Computed values

beta-Ga2O3 (C2/m), complex of a substitutional Ti impurity at the Ga site and an O monovacancy (Ti(Ga)–V(O)), Ga site: 6-fold O coordination, mean distance 2.00 Å, O site: 4-fold Ga coordination, mean distance 2.01 Å, net moment 0 μB (q = +3) and 1 μB (q = +2); DFT-HSE06 (remark: one charge is never the lowest (negative U); the pair isn't bound at some charges; from an extrapolated curve; such barriers missed their lab check, and real ones can be far lower); electron capture barrier E_b (classical, CCD, initial charge state q = +3): 0.01 eV
Ag (Fm-3m), substitutional Cu on the Ag site at the (111) intrinsic stacking fault; r2SCAN (VASP) (remark: this method missed its lab check; no larger than its uncertainty); Δγ per 1% of sites (dilute random solution estimate): 0.2 mJ/m²
H-saturated Si(100)-2×1 (two H per dimer, one on each Si), band of the C-C stretch of CH3 bonded to C (mixed with the rock of CH3 bonded to C; the 3rd highest in wavenumber of 3 such; 4 modes per cell) at the reacting site after the step Si-H* + Hf(NEt2)4 → Si-Hf(NEt2)3* + HNEt2, 1.2 nm² per periodic cell; DFT-PBEsol (remark: not checked against measurements; the product may have lower forms); infrared intensity per cell for polarization perpendicular to the surface: 1.3 km/mol
diamond (C), complex of a Be substitutional and an O substitutional (Be(C)–O(C)), total magnetic moment 1 μB for q = +1 and 0 μB for q = 0; DFT-HSE06 (remark: from an extrapolated curve; such barriers missed their lab check, and real ones can be far lower); ΔE_b for hole capture, q = 0 (classical, from potential energy curves along the configuration coordinate): 0.01 eV
gas-phase abstraction MoH2Cp2 + F → MoHCp2 + HF; r2SCAN-D4//ωB97X-D3(BJ) (remark: the same calculation in ωB97M-V missed its lab check on activation energies); ΔH‡(298 K) relative to separated reactants on the doublet surface: -214.3 kJ/mol
AlH(hfac) on Cu(111), hfac: hexafluoroacetylacetonate; optB88-vdW//rev-vdW-DF2 (remark: the same calculation in rev-vdW-DF2 missed its lab check); E_form (ref. Al(s), H2O(g), CH4(g), HF(g), H2(g)): 6.82 eV
monoclinic HfO2 (P21/c), Sc on Hf's site next to interstitial Li, in its lowest form at each charge; DFT-r2SCAN (remark: not checked against measurements); Ω_rel at q = 0: 2.5 Å3; biaxial strain coefficient of the formation energy, (001) plane, tensile strain positive, charge state q = 0: -35 meV/%; strain coefficient of the formation energy for uniaxial stress along [100], tension positive, charge state q = 0: -39 meV/%
Cd (P63/mmc), cleavage fracture on (10-10) planes, interlayer spacing 1.71 Å at the cleavage plane; r2SCAN+rVV10 on r2SCAN geometries (remark: not checked against measurements); unrelaxed work of separation (both surfaces combined): 1.757 J m⁻²; critical stress σ_c for rigid cleavage, estimated at the r²SCAN peak-stress opening: 10.6 GPa
α-Al2O3 (R-3c), substitutional Se impurity at the O site (Se(O)), charge state +4, off-site Se (interstitial–vacancy-like), free-carrier scattering neglected, defect concentration 1×10²⁰ cm⁻³, directionally averaged; HSE06 (partly with r2SCAN force constants) + T-matrix and Boltzmann transport (remark: the same calculation in r2SCAN missed its lab check on dopants that give free carriers; the defect's scattering is probably a little low); κ_ph at T = 200 K: 33.3 W/m·K; κ_ph at T = 400 K: 17.2 W/m·K; κ_ph at T = 600 K: 12.5 W/m·K
cuprite (Cu2O), Ag interstitial (Ag(i)); DFT-r2SCAN; closest silver–copper distance, charge state +1: 2.44 Å
an O vacancy with added H near the interface of orthorhombic HfO2(100) on amorphous SiO2, 0.7 Å into the orthorhombic HfO2 from interface 1; DFT-HSE06 (remark: one site in one model; shallow levels aren't counted; the passivant doesn't stay bonded at the defect; the defect moves or rebonds away from this site; its depth differs with its charge); lowest-formation-energy charge state at the VBM of orthorhombic HfO2: 3 e; most stable charge state for E_F at the conduction band minimum of orthorhombic HfO2: -1 e
bare Mo(110) surface, Si atom (in C8H20N2Si; bonded to H and 2 N, and to 2 Mo of the surface) of reacted SiH2(NEt2)2 (split into C8H21N2Si (on Mo) and H (on Mo)), 0.65 nm⁻² coverage; PBEsol ΔSCF on r2SCAN+rVV10 geometries (remark: its lab check passed, but had no case like this; other products may be lower); binding energy of the Si 2p3/2 photoemission line (zero at the Fermi level, calibrated using one measured line): 100.56 eV